Calculated properties

1. Ir5Pd (Cmmm): r²SCAN mean Bader basin volume (Ir) 14.6 Å³, mean Bader basin volume (Pd) 13.0 Å³
2. Pb8Cd(BO3)6 (#148): r²SCAN mean Bader basin volume (Pb) 26.1 Å³, mean Bader basin volume (Cd) 14.1 Å³, mean Bader basin volume (B) 1.6 Å³, mean Bader basin volume (O) 15.3 Å³
3. AgMnPO4 (silver manganese phosphate) (#2): r2SCAN+U mean Bader basin volume (Ag) 18.5 Å³, mean Bader basin volume (Mn) 10.5 Å³, mean Bader basin volume (P) 2.8 Å³, mean Bader basin volume (O) 13.6 Å³
4. CsCl-type SmZn: r²SCAN mean Bader basin volume (Sm) 21.6 Å³, mean Bader basin volume (Zn) 25.8 Å³
5. Ta4SiSb2 (#140): r²SCAN mean Bader basin volume (Ta) 16.1 Å³, mean Bader basin volume (Si) 14.7 Å³, mean Bader basin volume (Sb) 26.6 Å³
6. VFe2Zn (#123): r²SCAN mean Bader basin volume (V) 10.1 Å³, mean Bader basin volume (Fe) 13.3 Å³, mean Bader basin volume (Zn) 13.1 Å³
7. ScMgSn2 (#139): r²SCAN mean Bader basin volume (Sc) 13.7 Å³, mean Bader basin volume (Mg) 8.6 Å³, mean Bader basin volume (Sn) 34.1 Å³
8. RbAgThTe3 (Cmcm): r2SCAN+rVV10 mean Bader basin volume (Rb) 28.8 Å³, mean Bader basin volume (Ag) 23.0 Å³, mean Bader basin volume (Th) 23.6 Å³, mean Bader basin volume (Te) 44.8 Å³
9. MgCu9In2 (R-3m): r²SCAN mean Bader basin volume (Mg) 6.6 Å³, mean Bader basin volume (Cu) 14.0 Å³, mean Bader basin volume (In) 18.4 Å³
10. La3MgO (Cmmm): r2SCAN+rVV10 mean Bader basin volume (La) 30.2 Å³, mean Bader basin volume (Mg) 31.6 Å³, mean Bader basin volume (O) 12.5 Å³
11. CuMgF4 (#140): r2SCAN+U mean Bader basin volume (Cu) 9.2 Å³, mean Bader basin volume (Mg) 4.8 Å³, mean Bader basin volume (F) 12.1 Å³
12. ScPd2Cu (#123): r²SCAN mean Bader basin volume (Sc) 9.7 Å³, mean Bader basin volume (Pd) 18.3 Å³, mean Bader basin volume (Cu) 13.4 Å³
13. FrLiCu2Cl4 (#23): r2SCAN+rVV10 mean Bader basin volume (Fr) 40.8 Å³, mean Bader basin volume (Li) 3.6 Å³, mean Bader basin volume (Cu) 18.6 Å³, mean Bader basin volume (Cl) 32.9 Å³
14. BaYS2 (#166): r2SCAN+rVV10 mean Bader basin volume (Ba) 26.9 Å³, mean Bader basin volume (Y) 15.5 Å³, mean Bader basin volume (S) 30.0 Å³
15. Ca3GaAs3 (#62): r²SCAN mean Bader basin volume (Ca) 14.5 Å³, mean Bader basin volume (Ga) 16.8 Å³, mean Bader basin volume (As) 37.2 Å³
16. slawsonite (strontium aluminosilicate): r²SCAN mean Bader basin volume (Sr) 17.9 Å³, mean Bader basin volume (Al) 3.5 Å³, mean Bader basin volume (Si) 2.8 Å³, mean Bader basin volume (O) 17.9 Å³